Crystal  Symmetry  Case  Method  Remark  Result  observed
ScTaO4  I41md, No. 109  -  PBE  -  electron effective mass m* 0.91 m0  -
LaB6 (110) surface  Pm-3m, No. 221  8.8 Å thick layer  PBE  -  avg. NN distance rNN 1.871 angstrom; film thickness t from the outermost nuclear positions 7.599 angstrom; smallest interatomic separation 1.657 angstrom  -
InGa2Al3N6  P3m1, No. 156  point defect Ge_{Ga} (site 1 of 2), 1/6 substitution  PBEsol  -  a-axis lattice constant 3.196 angstrom; unit cell dimension c 15.79 angstrom; average bond length at the dopant site (4 nearest neighbors) 1.898 angstrom; change in average atomic volume 0.762 %  -
Zn3CdTe4  P-43m  -  PBE  -  highest phonon frequency at q = 0 for the cell used in the calculation 167.0 cm-1; energy of mixing ΔE_mix (reference states: CdTe and ZnTe, both in space group F-43m) 9.603 meV per atom  -
Al3As2Sb  I-4m2, No. 119  -  rSCAN  -  calculated band-gap energy 1.48 eV  -
tetragonal MoO2  -  -  PBE  doubtful: it includes the strain energy of another functional's geometry  formation energy -1.80 eV/atom  formation enthalpy -130 kcal/mol (tetragonal, TiO2 type, 298 K)
Ge3Si7  Cm, No. 8  point defect Ga_{Ge} (site 1 of 3), 1/9 substitution  PBEsol  -  a-axis lattice constant 6.749 angstrom; b lattice parameter 3.894 angstrom; unit cell dimension c 16.09 angstrom; average bond length at the dopant site (4 nearest neighbors) 2.409 angstrom; change in average atomic volume 0.151 %  -
Sb2TeSe  P3m1, No. 156  point defect Cl_{Te} (site 2 of 3), 1/9 substitution  LDA  doubtful: it includes the strain energy of another functional's geometry  ΔE_sub -0.50 eV  -
GaAl3B2As6  Cm, No. 8  -  PBE  -  electron effective mass m* 0.21 m0  -
MgCdSn2O6  R3, No. 146  point defect In_{Sn} (site 1 of 2), 1/8 substitution  PBEsol  -  total spin magnetic moment of the cell 0.999 μ_B; maximum local spin moment 0.082 μ_B  -
Ni2GeSi (100) surface  Pmn21, No. 31  6.7 Å thick layer  MACE-MPA-0 (machine-learned potential)  -  surface energy per unit area 1.59 J/m²  -
GeSb2Te4  R3m  As substituting for Te (next to 3 Sb), 1 in 16  LAK  doubtful: it includes the strain energy of another functional's geometry  ΔE_sub 0.40 eV  -
Sn2S3Se  Cm, No. 8  -  PBE+D3(BJ)  -  average layer-to-layer distance 5.872 angstrom  -
Li4MnFe3As4O16  Pm, No. 6  -  PBE+U  not the ground state  maximum local spin moment 4.694 μ_B  -
HfTaNb4N6  Pm, No. 6  neutral point defect Ta_{Nb} (site 1 of 4), 24-atom cell, μi = μi(pure element)  r2SCAN+SOC  doubtful: it includes the strain energy of another functional's geometry  ΔEf 0.08 eV  -
NbWSe3S  Cm  -  PET-MAD-S 1.6 (machine-learned potential)  doubtful: it includes the strain energy of another functional's geometry  energy of mixing ΔE_mix (reference states: NbWS4 and NbWSe4, both in space group Pm) 0.864 meV per atom  -